{"compound": "interstitial carbon just below the Si/Ti-terminated (210) surface of TiSi", "system": "axes b < c < a, 1.0 C atoms/nm², most stable site up to 2.15 Å deep", "method": "RPBE on rescaled rev-vdW-DF2 geometries", "remark": "the same calculation in rev-vdW-DF2 missed its lab check on pure metals; a host atom moved far off its site", "absorption energy (C taken from gaseous CH4 minus 2 H2, negative if exothermic) [eV]": 2.40, "energy relative to C on the surface [eV]": -0.17}
{"compound": "interstitial nitrogen just below the Si/Ti-terminated (0001) surface of Ti5Si3", "system": "2.1 × 10¹⁴ N atoms/cm², most stable position in the 2.15–4.3 Å depth range", "method": "BEEF-vdW on rescaled rev-vdW-DF2 geometries", "remark": "the same calculation in rev-vdW-DF2 missed its lab check on pure metals", "absorption energy (N taken from gaseous NH3 minus 3/2 H2, negative if exothermic) [eV]": -2.97, "energy relative to N on the surface [eV]": -1.46}
{"compound": "carbon interstitial in the subsurface region of Mo(111)", "system": "1.9 × 10¹⁴ C atoms/cm², most stable position in the 2.15–4.3 Å depth range", "method": "r2SCAN+rVV10 on rescaled rev-vdW-DF2 geometries", "remark": "the same calculation in rev-vdW-DF2 missed its lab check on pure metals", "absorption energy (C taken from gaseous CH4 minus 2 H2, negative if exothermic) [eV]": 2.32, "energy relative to C on the surface [eV]": 1.00}
{"compound": "subsurface interstitial P under the Ru(10-10) surface", "system": "1.4 P atoms/nm², most stable site 2.15 to 4.3 Å deep", "method": "BEEF-vdW on rescaled rev-vdW-DF2 geometries", "remark": "the same calculation in rev-vdW-DF2 missed its lab check on pure metals; metastable, as a structure with a displaced host atom lies over 1 eV lower", "absorption energy (P taken from gaseous PH3 minus 3/2 H2, negative if exothermic) [eV]": 2.67, "energy relative to P on the surface [eV]": 5.11}
{"compound": "subsurface interstitial C under the Al-terminated γ-TiAl(110) surface", "system": "indices of the four-atom cell, 1.5 C atoms/nm², most stable site 2.15 to 5 Å deep", "method": "RPBE on rescaled rev-vdW-DF2 geometries", "remark": "the same calculation in rev-vdW-DF2 missed its lab check on pure metals", "absorption energy (C taken from gaseous CH4 minus 2 H2, negative if exothermic) [eV]": 0.94, "energy relative to C on the surface [eV]": -0.63}
{"compound": "S absorbed interstitially below the stepped Rh(211) surface", "system": "1.4 × 10¹⁴ S atoms/cm², most stable position in the 2.15–4.3 Å depth range", "method": "RPBE on rescaled rev-vdW-DF2 geometries", "remark": "the same calculation in rev-vdW-DF2 missed its lab check on pure metals; metastable, as a structure with a displaced host atom lies lower", "absorption energy (S taken from gaseous H2S minus H2, negative if exothermic) [eV]": 2.19, "energy relative to S on the surface [eV]": 4.22}
{"compound": "phosphorus interstitial in the subsurface region of Ti(0001)", "system": "1.9 × 10¹⁴ P atoms/cm², most stable position in the 2.15–4.3 Å depth range", "method": "rev-vdW-DF2", "remark": "this method missed its lab check on pure metals; magnetic, but relaxed without spin; a whole plane shifted sideways, so it may depend on the slab's size", "absorption energy (P taken from gaseous PH3 minus 3/2 H2, negative if exothermic) [eV]": -1.80, "energy relative to P on the surface [eV]": 0.53}
{"compound": "interstitial sulfur just below the Al/Ru-terminated (110) surface of RuAl", "system": "most stable subsurface site within 2.15 Å of the surface, 1.3 S per nm²", "method": "RPBE on rescaled rev-vdW-DF2 geometries", "remark": "the same calculation in rev-vdW-DF2 missed its lab check on pure metals; metastable, as a structure with a displaced host atom lies over 1 eV lower", "absorption energy (S taken from gaseous H2S minus H2, negative if exothermic) [eV]": 3.33, "energy relative to S on the surface [eV]": 5.08}
{"compound": "interstitial sulfur just below the silicon-terminated (011) surface of IrSi", "system": "in the b < a < c setting, S surface density 1.3 atoms/nm², most stable site in the first 2.15 Å below the surface", "method": "RPBE on rescaled rev-vdW-DF2 geometries", "remark": "the same calculation in rev-vdW-DF2 missed its lab check on pure metals; metastable, as a structure with a displaced host atom lies over 1 eV lower", "absorption energy (S taken from gaseous H2S minus H2, negative if exothermic) [eV]": 3.08, "energy relative to S on the surface [eV]": 3.80}
{"compound": "nitrogen interstitial in the subsurface region of Cu(110)", "system": "most stable subsurface site within 2.15 Å of the surface, 1.8 N per nm²", "method": "r2SCAN+rVV10 on rescaled rev-vdW-DF2 geometries", "remark": "the same calculation in rev-vdW-DF2 missed its lab check on pure metals; a host atom moved far off its site", "absorption energy (N taken from gaseous NH3 minus 3/2 H2, negative if exothermic) [eV]": 2.50, "energy relative to N on the surface [eV]": 0.75}
{"compound": "interstitial nitrogen just below the aluminum-terminated (110) surface of Al3Ti", "system": "1.4 × 10¹⁴ N atoms/cm², most stable position in the 2.15–5 Å depth range", "method": "BEEF-vdW on rescaled rev-vdW-DF2 geometries", "remark": "the same calculation in rev-vdW-DF2 missed its lab check on pure metals", "absorption energy (N taken from gaseous NH3 minus 3/2 H2, negative if exothermic) [eV]": 0.13, "energy relative to N on the surface [eV]": 0.53}
{"compound": "N_i beneath the ferromagnetic Ni(111) surface", "system": "most stable subsurface site within 2.15 Å of the surface, 2.1 N per nm²", "method": "RPBE on rescaled rev-vdW-DF2 geometries", "remark": "the same calculation in rev-vdW-DF2 missed its lab check on pure metals", "absorption energy (N taken from gaseous NH3 minus 3/2 H2, negative if exothermic) [eV]": 1.69, "energy relative to N on the surface [eV]": 0.73}